DFT results

hydroxylated α-Al2O3(1-102), with 4.1 terminal OH and 4.1 bridging OH per nm², C atom (bonded to 3 H and O) of intact adsorbed MeOH, coverage 0.82 per nm² by r2SCAN+rVV10 => bond length C-H 1.09 Å, bond length C-O 1.44 Å, height above the adsorbate-free surface's top heavy atom 1.2 Å
Si(111), with one H on each top Si atom, then modified (added HF: 5.2 per nm²), recoil ejection of F from the surface, kick along the outward normal to the F atom, which has 1 F-Si bond to the surface and is outermost, 1.15 nm² cell at 0 K by r2SCAN molecular dynamics (remark: not checked against measurements) => outward kinetic energy left to the F once it has escaped (estimated after a recoil of 8.741 eV) 0.15 eV, outward kinetic energy left to the F once it has escaped (estimated after a recoil of 9.772 eV) 1.61 eV
fluorinated rutile SnO2(110) (9.3 F/nm²), ligand transfer F* + AlCl2(CH3) → Cl* + AlFCl(CH3), which hands Cl to a top Sn atom (originally bonded to 5 O and 1 F), surface area of 1.29 nm² per cell by transition-state theory on HSE06-D3(BJ)//r2SCAN+rVV10 (remark: r2SCAN+rVV10 missed its lab check on barriers; a lower path may exist; sensitive to the slab's thickness; the products lie above the transition state) => log10 of the rate constant of crossing the barrier in s⁻¹ (from the adsorbed state, 150 °C) 8.7, log10 of the rate constant of crossing the barrier in s⁻¹ (from the adsorbed state, 250 °C) 9.4, log10 of the rate constant of crossing the barrier in s⁻¹ (from the adsorbed state, 350 °C) 9.8
SiF4/bixbyite-In2O3(111) (clean surface), molecularly adsorbed at 0.56 per nm² by r2SCAN+rVV10 (remark: at best metastable, as a reacted form is lower in r2SCAN+rVV10) => deformation energy of the surface 0.77 eV, deformation energy of the adsorbate 3.75 eV, interaction energy of the deformed adsorbate and surface -6.10 eV, nonlocal dispersion term of the adsorption energy -0.32 eV, zero-point energy change on adsorption 0.02 eV, highest harmonic wavenumber of the adsorbate 952 cm-1
hydroxylated monoclinic HfO2(-111) with 2.3 terminal OH and 2.3 bridging OH per nm², after 4.6 exchanges per nm² of OH for F, one impact of a neutral 25 eV Ar atom, polar angle 0°, aim 0.1 Å from highest Hf, trajectory clearing F at 0.6 Å above the top by 1.88 Å and Hf at 0.4 Å below the top by 0.10 Å, T_slab = 0 K, depth origin at the host's highest atom, positive downward by r2SCAN molecular dynamics (remark: one trajectory, not a mean) => distance from the projectile to its nearest atom (at 39.4 fs) 2.21 Å, distance from the projectile to its nearest atom (at 48.5 fs) 2.90 Å, distance from the projectile to its nearest atom (at 57.4 fs) 3.27 Å, distance from the projectile to its nearest atom (at 66.3 fs) 3.68 Å
adsorbed SiH2I2 on the Si-terminated (111) surface of C54-phase TiSi2 at a CH3CH(CH3)O precoverage of 4.4 nm⁻², in-plane cell area 1.36 nm² by r2SCAN+rVV10//rev-vdW-DF2 (remark: the same calculation in rev-vdW-DF2 missed its lab check on clean surfaces; the surface itself rearranges; the layer rearranges into a lower form than its reference; an adsorbed state may be short-lived; the search may have missed a lower arrangement of the layer) => adsorption energy (negative if bound) -0.36 eV
Ge(100)-(2×1) with every dimer capped by one OH and one H, the OH groups aligned on one side of the row, C atom (in C5H2F6O2; bonded to H and 2 C) of reacted hexafluoroacetylacetone (enol) (turned into C5H3F6O3 (with OH from the slab, on Ge)), coverage 0.78 × 10¹⁴ cm⁻² by r2SCAN ΔSCF on r2SCAN+rVV10 geometries (remark: not checked against measurements; other products may be lower) => core-level C 1s binding-energy shift (relative to C bonded to H and 2 C in gaseous Hhfac) -2.31 eV, initial-state part of the C 1s shift (relative to C bonded to H and 2 C in gaseous Hhfac) -0.87 eV, final-state (screening) part of the C 1s shift (relative to C bonded to H and 2 C in gaseous Hhfac) -1.44 eV
amorphous In-Ga-Zn oxide (In:Ga:Zn = 1:1:2), O atom (bonded to 1 Ga and 2 Zn at 1.82 to 1.94 Å), defect-free, quenched sample 7 by HSE06 on r2SCAN geometries (remark: such values missed their lab check; a learned potential made the glass) => quadrupole coupling C_Q of ¹⁷O 5.67 MHz
bare Ir(111), band of the C-H stretch of CH3 bonded to O (the highest in wavenumber of 3 such; one mode per cell) at the reacting site before the step OMe* + H* → MeOH (earlier: MeOH dissociates at a bond to H), 1.0 nm² cell by PBEsol (remark: such values missed their lab check in r2SCAN+rVV10) => harmonic wavenumber 2946 cm-1
ruthenium in Fm-3m, hydrostatic stress fixed at σ_h = 2 GPa, tensile by PBEsol => lattice constant a 3.777 Å
copper in Fm-3m, periodically ordered alloy containing 1 Ta_Cu per 16 Cu lattice sites, neutral Cu15Ta cell, space group Im-3m by r2SCAN (remark: good to about 1 Å³) => volume change per Ta atom (from the pure host) 7.8 Å³
MgO in Fm-3m, Ga on Mg's site next to Ga on Mg's site, charge -1, spin 1/2, about C2h symmetry, nucleus: Mg with 6 O at 2.01 to 2.12 Å, 4.24 Å from the atom with the most spin, mean of 4 alike by PBEsol on HSE06 geometries (remark: this charge is never the stable one; the isotropic part lacks core polarization) => isotropic ²⁵Mg hyperfine coupling a -2.78 MHz, axial ²⁵Mg hyperfine coupling b (A∥ = a + 2b) -0.23 MHz
zinc-blende InP in F-43m, Cr on In's site, in its lowest form at each charge by r2SCAN => lowest principal value of the elastic dipole (positive if it expands the crystal) (charge 0) -7.3 eV, middle principal value of the elastic dipole (positive if it expands the crystal) (charge 0) -6.8 eV, highest principal value of the elastic dipole (positive if it expands the crystal) (charge 0) -1.7 eV
16-formula-unit anatase TiO2 cell containing 1 substitutional B_Ti and 1 interstitial H_i, most stable of the configurations tested, unstressed, P1 space group by r2SCAN+rVV10 (remark: not checked against measurements) => shortest lattice constant 3.768 Å, middle lattice constant 3.780 Å, longest lattice constant 9.515 Å, volume per formula unit 33.88 Å³, largest displacement from an ideal site 1.13 Å
CaO in the rock-salt structure with Be occupying 4 of the 16 Ca sites in the cell, single stress-free SQS cell, P1, axes a_pc ≤ b_pc ≤ c_pc by PBEsol (remark: the same calculation in PBEsol on the r2SCAN+rVV10 structure missed its lab check) => optical permittivity along a 3.51, optical permittivity along b 3.54, optical permittivity along c 3.50
bare RuAl(110), Cl atom (bonded to Ta) of intact adsorbed TaCl5, coverage 1.00 per nm² by r2SCAN ΔSCF on r2SCAN+rVV10 geometries (remark: not checked against measurements; at best metastable, as a reacted form is lower) => initial-state part of the Cl 2p3/2 shift (relative to Cl bonded to Ta in gaseous TaCl5, a mean over 5 such atoms, after adding the adsorbate-free surface's work function) -1.62 eV
fluorine incorporated in place of oxygen in an amorphous oxide of In, Ga and Zn in the atomic ratio 1:3:6, original O-site coordination: 1 Ga + 2 Zn at 1.82, 1.87 and 1.94 Å, respectively by r2SCAN (remark: a learned potential made the glass; not checked against measurements; one site in one model) => Fermi level, counted upwards from the conduction band minimum, at which the ion takes two electrons and parts into a neutral O vacancy and a distant ion (charge +1) 0.18 eV
an adlayer of CH3C on Al-terminated NiAl(100), 1.0 nm² cell by optB88-vdW//rev-vdW-DF2 (remark: not checked against measurements; the surface itself rearranges) => mean formation energy per adsorbate (9.0 per nm², against CH4(g) and H2(g)) 2.05 eV
gas-phase silylation SiH(N(CH3)2)3 + Si2H6 → CH3N(CH3)SiH(SiH3)N(CH3)CH3 + SiH3N(CH3)2 by ωB97X-D3(BJ) => Si-N distance (reacting bond in the first reactant) 1.72 Å, Si-N Mayer bond order (reacting bond in the first reactant) 1.14, Hirshfeld charge on the Si in the first reactant 0.41 e, Si-Si distance (reacting bond in the second reactant) 2.33 Å, Si-Si Mayer bond order (reacting bond in the second reactant) 0.95, Hirshfeld charge on the Si at the reaction site in the second reactant 0.2 e
amorphous InGaZnO_x (In/Ga/Zn molar ratio 3/2/1), In atom (neighbours O at 2.14, 2.14, 2.15, 2.18 and 2.22 Å; nearest metal Ga at 3.03 Å; 2.02 Å from the defect) at an O vacancy (charge +2; the missing O was bonded to 3 In; nearest metals In at 2.0 Å, In at 2.3 Å, In at 2.4 Å, Ga at 3.1 Å and Ga at 3.4 Å) by HSE06 on r2SCAN geometries (remark: such values missed their lab check, which had only other elements; a learned potential made the glass) => quadrupole coupling C_Q of ¹¹⁵In 242 MHz, field-gradient asymmetry η 0.51
amorphous InGaZnO4 of low density (4.75 g/cm³), O atom (neighbours Ga at 2.01 Å (which has 4 O), Zn at 2.05 Å (4 O), Zn at 2.06 Å (4 O), In at 2.23 Å (6 O); 2.28 Å from the defect) at an O vacancy (charge +2; the missing O was bonded to 2 Ga and 2 Zn; nearest metals Ga at 1.7 Å, Zn at 2.1 Å, Ga at 2.5 Å, Zn at 2.7 Å and Ga at 3.1 Å), 1 eV broadening, energy scale calibrated to ZnO's measured peak by r2SCAN with half a core hole (remark: not checked against measurements; a learned potential made the glass; includes a lasting rearrangement of the glass) => peak cross-section of the O K-edge absorption (1st of 2 peaks) 1.08 Mb, peak cross-section of the O K-edge absorption (2nd of 2 peaks) 1.18 Mb
(101)-oriented alpha-cristobalite SiO2 with a silanol number of 4.9 OH/nm2 (all single silanols), reaction O-Pd(acac)* + H2 → O-PdH* + Hacac (co-reactant's ligand exchange; following O-H* + Pd(acac)2 → O-Pd(acac)* + Hacac; the grafted Pd is bonded to one O and one OH of the surface), in-plane supercell area of 1.63 nm² by r2SCAN+rVV10 => highest occupied level of the slab (before the step, relative to vacuum) -5.84 eV, lowest unoccupied level of the slab (before the step, relative to vacuum) -3.20 eV, change in the cell's outward dipole (at the transition state, from the surface before the step) -0.22 e Å, Hirshfeld charge of the reacting Pd atom (at the transition state) 0.57 e
a Ge dangling bond (backed by three O) near the interface of GeO2 on Ge(111), 5.9 Å into the amorphous GeO2 from interface 2 by HSE06 (remark: one site in one model; this method missed its lab check) => vertical level above valence band of Ge (charge -1 to 0) -0.44 eV, relaxation energy after the vertical transition (charge -1 to 0) 0.94 eV, mass-weighted displacement ΔQ between the charge states (0/-1) 4.2 amu^½ Å
bare GaAs(110), Cl atom (bonded to Zr, and to Ga of the surface; one of 2 alike) of intact adsorbed ZrCl4, coverage 0.74 per nm² by r2SCAN on r2SCAN+rVV10 geometries => Bader charge of Cl (ground state) -0.64 e, Bader charge of Cl (with the core hole, counting its charge) 0.01 e, adsorbate's gain of Bader electrons with the core hole (which overstates the charge transfer) 0.27